{"compound": "sapphire (aluminium oxide)", "system": "Y_Al, chemical potentials referenced to the elemental phases", "method": "rev-vdW-DF2 with HSE06 band edges", "remark": "not checked against measurements", "formation energy (EF = Eg/2) [eV]": 1.28, "most stable charge state with the Fermi level at midgap [e]": 0.00}